Relaxed structures from a DFT study of an Al vacancy near the interface of Al2O3 on Al0.25Ga0.75N(0001)

They can include metastable forms and reference structures, such as a clean host or a free molecule. Learned potentials proposed many of the starting structures, and made any amorphous part.

A periodic cell (Al141Ga112H8N150O158, net moment 1 μB), relaxed in HSE06:
569
Lattice="11.037 11.47 0 -11.92 11.47 0 -0.3357 -0.4538 23.5157" pbc="T T T"
N -8.432 12.364 0.022
N 3.058 12.368 0.015
N -6.34 14.651 0.045
N 2.533 4.002 0.124
N -0.517 4.802 0.126
N -3.617 5.509 0.095
N 0.812 10.103 0.065
N 5.143 14.667 0.059
N 2.094 15.482 0.121
N -0.974 16.279 0.101
N -4.08 16.97 0.072
N 0.355 21.572 0.071
N 0.357 1.688 0.213
N 4.712 6.292 0.207
N -4.552 8.608 0.199
N 6.918 8.598 0.193
N -0.08 13.163 0.197
N -3.197 13.873 0.151
N 8.293 13.878 0.179
N 4.279 17.781 0.206
N 1.74 7.087 0.287
N -1.425 7.858 0.337
N -7.534 9.345 0.261
N 3.949 9.334 0.259
N -2.357 10.936 0.321
N 9.109 10.931 0.339
N -5.385 11.64 0.323
N 6.096 11.643 0.328
N 1.294 18.564 0.284
N -1.888 19.325 0.341
Al -6.748 12.932 0.729
Al 4.735 12.94 0.73
Ga -9.737 13.653 0.729
Ga 1.746 13.663 0.713
Ga -1.443 14.491 0.736
Ga -4.571 15.193 0.685
Ga 6.919 15.201 0.701
Ga -0.994 3.015 0.765
Ga 1.23 5.258 0.808
Ga -1.89 6.012 0.818
Ga -4.935 6.777 0.784
Al 3.491 7.577 0.847
Ga -8.918 10.632 0.762
Ga 2.573 10.637 0.755
Ga -0.518 11.351 0.801
Ga -7.597 15.934 0.766
Ga 3.878 15.958 0.764
Ga 0.775 16.734 0.791
Ga -2.35 17.475 0.802
Ga -5.381 18.236 0.779
Al 3.046 19.055 0.844
Ga -0.968 22.816 0.815
Ga 0.365 8.364 0.853
Ga -2.807 9.107 0.895
Ga 8.662 9.103 0.906
Al -5.816 9.844 0.866
Al 5.666 9.843 0.862
Al -3.637 12.195 0.877
Al 7.843 12.198 0.892
Ga -0.089 19.83 0.851
N -0.965 2.971 2.718
N 4.31 4.486 2.727
N -4.959 6.801 2.741
N 6.518 6.797 2.736
N 3.397 7.559 2.736
N -8.936 10.67 2.725
N 2.55 10.67 2.722
N -0.534 11.371 2.747
N -6.757 12.862 2.676
N 4.726 12.868 2.674
N -9.772 13.638 2.707
N 1.708 13.642 2.694
N -1.412 14.443 2.695
N -4.529 15.195 2.688
N 6.955 15.198 2.697
N 3.87 15.966 2.725
N 2.951 19.033 2.733
N 1.237 5.298 2.761
N -1.866 6.013 2.771
N 0.392 8.308 2.796
N -2.759 9.092 2.814
N 8.719 9.093 2.823
N -5.826 9.891 2.752
N 5.656 9.891 2.751
N 10.941 11.372 2.759
N -3.686 12.152 2.757
N 7.797 12.155 2.769
N 0.79 16.774 2.75
N -2.315 17.484 2.762
N -0.055 19.78 2.794
Ga 2.545 3.971 3.345
Ga 4.752 6.276 3.344
Ga -7.619 9.367 3.345
Ga 3.865 9.365 3.339
Al -5.425 11.651 3.336
Al 6.059 11.656 3.331
Al -8.484 12.398 3.339
Al 2.997 12.405 3.326
Ga -0.083 13.173 3.335
Ga -3.19 13.945 3.344
Ga -6.286 14.659 3.317
Ga 5.192 14.67 3.314
Ga 2.101 15.451 3.33
Ga 4.305 17.758 3.348
Ga 0.36 1.696 3.361
Ga -0.531 4.746 3.385
Ga -3.65 5.505 3.356
Al 1.678 7.038 3.364
Ga -1.417 7.807 3.374
Ga -4.532 8.58 3.402
Ga 6.95 8.574 3.4
Ga 0.805 10.117 3.387
Ga -2.324 10.89 3.382
Ga 9.158 10.89 3.398
Ga 8.291 13.947 3.358
Ga -0.977 16.218 3.37
Ga -4.092 16.97 3.352
Al 1.233 18.515 3.366
Ga -1.856 19.275 3.378
Ga 0.361 21.585 3.399
N -5.409 11.638 5.239
N 6.079 11.644 5.231
N 2.958 12.362 5.248
N 0.305 1.714 5.32
N -2.702 2.469 5.319
N 2.537 3.965 5.3
N -0.558 4.697 5.346
N -3.675 5.536 5.311
N -6.693 6.307 5.307
N 4.793 6.298 5.303
N 1.657 7.016 5.26
N -1.457 7.827 5.326
N -7.648 9.38 5.296
N 3.838 9.375 5.299
N -10.661 10.12 5.346
N 0.819 10.117 5.341
N -2.32 10.829 5.336
N -8.524 12.357 5.258
N -0.141 13.187 5.296
N -3.146 13.936 5.307
N -6.282 14.671 5.278
N 5.198 14.68 5.273
N 2.093 15.443 5.286
N -1.002 16.169 5.332
N -4.115 17.004 5.309
N 1.214 18.5 5.265
N -1.89 19.3 5.331
N 6.987 8.55 5.352
N -4.501 8.554 5.354
N 9.166 10.833 5.353
Ga 2.09 2.18 5.947
Ga -4.07 3.727 5.915
Ga 4.314 4.49 5.886
Ga 1.215 5.237 5.948
Ga -1.885 6.014 5.919
Al -4.958 6.796 5.904
Al 6.526 6.794 5.904
Ga -8.061 7.576 5.905
Ga 3.422 7.555 5.883
Ga 0.336 8.303 5.904
Al -2.757 9.074 5.921
Al 8.733 9.076 5.927
Ga -5.859 9.858 5.913
Ga 5.642 9.863 5.887
Al -8.935 10.621 5.927
Al 2.548 10.625 5.893
Ga -0.55 11.386 5.93
Ga -3.648 12.142 5.915
Ga 7.84 12.145 5.928
Ga -6.752 12.886 5.899
Ga 4.736 12.895 5.879
Ga 1.641 13.661 5.917
Al -1.428 14.423 5.933
Ga -4.512 15.194 5.91
Ga 3.87 15.969 5.88
Ga 0.771 16.721 5.936
Ga -2.322 17.488 5.915
Ga -0.1 19.789 5.933
Ga -0.094 -0.089 5.965
Al -0.983 2.948 5.952
N 4.262 4.475 7.829
N -4.957 6.788 7.79
N 6.526 6.794 7.796
N 3.42 7.585 7.833
N 0.337 8.276 7.849
N -2.741 9.077 7.819
N 8.751 9.086 7.825
N 5.598 9.87 7.834
N -8.92 10.59 7.83
N 2.57 10.592 7.82
N 4.719 12.899 7.83
N -1.435 14.362 7.847
N 3.817 15.946 7.822
N -0.065 -0.062 7.923
N 2.049 2.21 7.926
N -0.993 2.891 7.867
N -4.051 3.685 7.867
N 1.241 5.204 7.929
N -1.875 5.99 7.862
N -8.063 7.609 7.853
N -5.91 9.857 7.864
N -0.52 11.404 7.887
N -3.653 12.159 7.877
N 7.832 12.165 7.893
N -6.769 12.896 7.852
N 1.597 13.682 7.897
N -4.492 15.157 7.865
N 0.795 16.688 7.911
N -2.31 17.469 7.859
N -0.101 19.774 7.883
Ga -6.741 6.29 8.397
Ga 4.753 6.274 8.402
Ga -4.537 8.595 8.435
Ga 6.964 8.605 8.428
Al 3.87 9.339 8.361
Ga 0.797 10.069 8.422
Ga 2.953 12.389 8.445
Al -3.185 13.901 8.45
Ga -6.299 14.683 8.433
Ga 5.178 14.689 8.43
Al 0.32 1.676 8.547
Al -2.744 2.44 8.47
Al 2.565 3.948 8.478
Ga -0.586 4.702 8.509
Ga -3.655 5.505 8.47
Ga 1.67 7.028 8.493
Ga -1.437 7.771 8.489
Al -7.639 9.351 8.481
Ga -10.678 10.08 8.538
Ga -2.309 10.864 8.479
Ga 9.189 10.873 8.497
Ga -5.435 11.639 8.504
Ga 6.049 11.653 8.503
Ga -8.534 12.372 8.51
Al -0.132 13.14 8.511
Al 2.112 15.432 8.454
Ga -1.021 16.176 8.497
Ga -4.083 16.977 8.462
Ga 1.23 18.513 8.508
Ga -1.865 19.248 8.503
N 4.073 9.172 10.231
N 4.773 6.234 10.326
N -6.741 6.266 10.302
N 0.573 9.906 10.337
N -3.161 13.913 10.334
N -2.723 2.459 10.359
N 2.645 3.953 10.391
N -3.694 5.516 10.42
N -1.452 7.722 10.439
N -4.571 8.665 10.369
N 6.952 8.679 10.369
N -7.651 9.372 10.381
N -2.314 10.847 10.429
N 9.208 10.868 10.444
N 2.983 12.627 10.39
N -6.32 14.708 10.37
N 5.158 14.728 10.361
N 2.178 15.451 10.359
N -4.113 16.985 10.413
N 0.289 1.67 10.5
N -0.622 4.68 10.486
N 1.683 6.992 10.478
N -10.642 10.03 10.503
N -5.48 11.643 10.472
N 6.004 11.666 10.484
N -8.563 12.338 10.48
N -0.176 13.111 10.47
N -1.056 16.146 10.47
N 1.235 18.487 10.476
N -1.861 19.209 10.451
Ga 1.219 5.156 10.897
Ga -4.524 15.164 10.913
Ga 0.772 16.675 10.897
Ga -4.098 3.708 10.956
Al 4.382 4.519 10.98
Ga -5.023 6.832 10.955
Ga 6.505 6.842 10.952
Ga -8.002 7.548 11.038
Ga 3.477 7.501 10.994
Ga -2.773 9.065 10.992
Ga 8.763 9.088 11.002
Al -5.915 9.869 10.999
Al 5.647 9.898 11.008
Ga -6.811 12.957 11.031
Al -1.489 14.385 11.036
Al 3.922 16.022 10.956
Ga 2.075 2.201 11.071
Al -1.039 2.913 11.057
Al -8.938 10.576 11.117
Ga -0.564 11.261 11.138
Ga -3.668 12.137 11.056
Ga 7.848 12.145 11.063
Ga 4.738 13.012 11.106
Ga 1.556 13.746 11.057
Ga -1.975 5.98 11.183
Ga 0.296 8.158 11.163
Ga -11.986 11.272 11.185
Ga -2.387 17.463 11.178
Ga -0.108 19.712 11.156
H 7.86 12.136 12.605
H -3.587 12.158 12.597
O 1.154 4.934 12.726
O -4.965 7.301 12.718
O 6.601 7.333 12.714
O -6.202 9.856 12.733
O 5.284 9.873 12.728
O -4.582 14.81 12.744
O -7.174 16.206 12.738
O 4.322 16.22 12.655
O 0.719 16.455 12.724
O -7.661 7.34 12.833
O 3.866 7.436 12.79
O -2.491 8.863 12.81
O -0.268 10.466 12.849
O -7.191 13.482 12.847
O 6.836 14.803 12.781
O -2.86 20.418 12.824
O -1.105 2.944 12.885
O -8.908 10.79 12.91
O 4.243 13.514 12.922
O 1.385 13.86 12.937
O -1.521 14.439 12.855
O 1.867 2.39 12.993
O -2.521 6.074 13.015
O 0.199 7.766 13.032
O -2.913 17.571 13.009
O -0.702 22.19 12.987
O -0.211 19.337 13.051
O 2.595 11.248 13.396
Al -3.434 7.575 13.553
Al -6.221 14.834 13.626
Al -3.757 19.097 13.563
Al 0.493 3.51 13.676
Al -6.268 8.222 13.708
Al 5.325 8.221 13.712
Al 5.154 14.935 13.704
Al 0.076 15.028 13.665
Al -2.774 2.834 13.768
Al 3.995 5.978 13.812
Al 0.832 6.301 13.802
Al -7.332 10.726 13.842
Al 2.726 13.058 13.79
Al -3.155 14.316 13.753
Al 0.417 17.842 13.801
Al -1.025 9.014 13.946
Al 4.227 10.663 13.898
Al -8.598 13.622 13.992
Al 3.581 17.295 13.964
Al -1.353 20.653 13.961
Al 0.945 10.893 14.068
Al -10.36 11.157 14.184
O -0.391 5.306 14.592
O 2.412 6.133 14.65
O 8.174 12.735 14.636
O -3.21 12.754 14.647
O -0.798 16.822 14.606
O -4.519 8.547 14.746
O 6.957 8.538 14.747
O 1.935 17.65 14.713
Al -2.164 5.685 14.804
O -6.374 11.867 14.811
O 0.002 12.162 14.823
O -7.769 15.007 14.84
Al -2.574 17.175 14.814
O 5.112 6.73 14.916
O 4.269 9.249 14.899
O -7.281 9.314 14.881
O 4.914 11.927 14.889
O 3.917 15.664 14.919
O 0.412 0.807 15.05
O -6.393 6.839 14.96
O -1.859 7.586 14.987
O -8.822 12.153 15.003
O -2.89 15.425 15.042
O -2.324 19.078 14.989
O -2.498 3.938 15.066
O 0.705 9.495 15.106
O -2.006 10.183 15.073
O 9.448 10.205 15.112
O -5.222 14.374 15.082
O 6.181 14.38 15.143
O 0.278 21.13 15.124
Al -1.729 11.91 15.256
Al 9.689 11.928 15.25
O 0.857 3.345 15.406
Al -4.868 12.547 15.431
O 0.379 14.79 15.388
O -3.957 5.873 15.501
Al 6.505 12.57 15.46
O 2.424 12.733 15.49
O -4.395 17.311 15.524
Al -3.475 9.531 15.811
Al 7.988 9.536 15.835
Al -4.981 7.25 16.024
Al 6.518 7.22 16.02
Al -4 4.161 16.21
Al -4.388 15.592 16.189
Al -0.116 4.743 16.333
Al 0.541 13.203 16.295
Al -0.536 16.196 16.335
Al 2.377 6.345 16.418
O -4.198 11.001 16.382
O 7.188 10.986 16.376
Al -7.388 12.218 16.361
Al 3.964 12.41 16.482
Al 1.867 17.876 16.462
Al 0.539 1.929 16.554
Al -7.455 9.036 16.573
Al 4.035 9.066 16.611
Al -7.549 15.326 16.587
O 2.537 8.094 16.735
O -1.33 12.77 16.703
Al 3.968 15.576 16.662
O -1.186 1.305 16.763
O -1.732 5.684 16.813
O 0.744 6.168 16.825
O -8.988 8.146 16.761
Al 0.982 9.043 16.783
O -2.2 17.167 16.822
Al 0.528 20.614 16.781
Al -1.837 7.464 16.927
O 0.252 17.645 16.895
Al -2.269 18.943 16.933
O -3.486 8.175 16.971
O -5.746 12.797 17.034
O -3.938 19.641 16.976
O 5.688 12.809 17.083
O -8.086 13.733 17.133
O 5.315 7.949 17.227
O -5.971 15.88 17.233
O 3.277 5.106 17.289
O -6.166 7.975 17.256
O -0.684 8.775 17.313
O -7.513 10.67 17.315
O 3.924 10.715 17.317
O 3.516 14.001 17.294
O 5.557 16.045 17.34
O -1.131 20.281 17.301
O 2.827 16.743 17.406
O -0.205 3.419 17.554
O -0.643 15.007 17.624
O -3.377 15.118 17.648
O -2.99 3.717 17.69
Al -2.112 13.859 17.847
Al 6.71 11.736 17.924
Al -4.698 11.768 17.913
O 1.179 12.773 17.949
Al -1.883 2.388 17.951
O -10.42 12.811 17.999
O -9.926 9.835 18.369
O 1.564 9.792 18.352
O -3.299 12.556 18.511
Al -2.815 16.654 18.548
Al -2.384 5.244 18.582
O 8.043 12.556 18.628
Al -8.65 13.713 18.809
O -1.747 7.09 18.861
Al 5.07 7.587 18.95
Al 2.94 13.803 18.938
O -2.175 18.609 18.865
Al -6.411 7.614 18.973
Al -1.178 9.238 18.982
Al -6.023 16.016 19.05
Al -1.643 20.695 18.98
O -5.542 10.747 19.092
O 5.905 10.691 19.093
Al -10.407 11.406 19.111
Al 1.111 11.406 19.073
O 2.107 3.595 19.218
Al 2.932 5.22 19.247
O -2.771 10.02 19.242
O 8.68 10.024 19.227
Al -7.372 10.601 19.22
Al 4.093 10.587 19.226
O -0.601 10.935 19.182
Al 5.491 16.075 19.159
O -1.084 22.415 19.191
Al 0.277 3.357 19.337
O 4.652 5.923 19.301
O 1.686 6.566 19.346
O 3.746 8.742 19.251
O -7.737 8.766 19.284
Al -0.138 14.869 19.345
O 1.703 15.097 19.288
Al 2.475 16.761 19.291
O -6.814 5.962 19.415
O 1.223 18.077 19.394
O -0.944 2.073 19.48
O -0.817 4.841 19.514
Al 1.948 8.37 19.526
O -8.524 12.012 19.474
O 3.011 12.038 19.501
O -1.289 13.531 19.467
O -7.136 14.673 19.529
Al 1.495 19.879 19.536
O -3.897 5.139 19.644
Al -2.028 11.897 19.551
Al 9.391 11.869 19.572
O -1.303 16.334 19.602
O -4.381 16.574 19.563
Al -0.182 6.575 19.703
Al -4.356 9.629 19.737
Al 7.11 9.6 19.737
O 4.428 14.707 19.653
Al -0.636 18.078 19.721
O -4.978 8.042 19.826
O 6.492 8.011 19.82
O 0.119 8.427 19.959
O -0.328 19.942 19.976
O -10.342 11.149 21.027
O 1.17 11.127 21.005
O 0.55 3.515 21.225
O 3.041 5.045 21.176
O 3.99 10.525 21.198
O -7.484 10.561 21.199
O -5.207 13.478 21.212
O 0.107 15.013 21.238
O 2.595 16.556 21.214
O 2.051 8.585 21.345
O -2.631 12.02 21.268
O 8.845 12.005 21.301
O 6.285 13.465 21.282
O -9.43 8.626 21.356
O -8.509 13.682 21.437
O 2.969 13.693 21.435
Al -6.695 14.329 21.415
O -6.129 16.154 21.421
O -2.53 3.77 21.511
O -0.662 6.293 21.468
O -4.24 9.701 21.509
O 7.227 9.676 21.507
Al 2.758 11.86 21.538
Al 4.817 14.349 21.484
O -2.997 15.242 21.487
O 5.386 16.188 21.472
Al -4.332 16.516 21.507
O -1.091 17.806 21.492
Al -3.858 5.07 21.561
O -3.452 6.874 21.636
O -6.647 7.601 21.622
O 4.816 7.558 21.603
O -1.44 9.215 21.634
Al 0.487 9.534 21.625
Al -8.74 11.859 21.552
O -3.906 18.313 21.611
O -1.911 20.682 21.643
Al 0.023 21.007 21.633
Al -0.875 4.466 21.72
Al 1.8 15.05 21.744
Al -1.335 15.964 21.673
Al 2.241 3.557 21.754
Al -4.848 8.019 21.769
Al 6.619 7.991 21.763
Al -3.593 13.521 21.771
Al 7.904 13.517 21.801
Al 4.041 17.319 21.842
Al 4.466 5.813 21.854
Al 3.669 8.924 21.908
Al -7.808 8.953 21.907
Al -1.837 7.478 22.026
Al -2.721 10.417 22.012
Al 8.735 10.404 22.035
Al -2.302 18.947 22.031
H 0.015 1.214 22.709
H -0.42 12.693 22.694
H 1.372 6.655 22.784
H -5.694 11.163 22.815
H 5.792 11.171 22.82
H 0.926 18.135 22.781
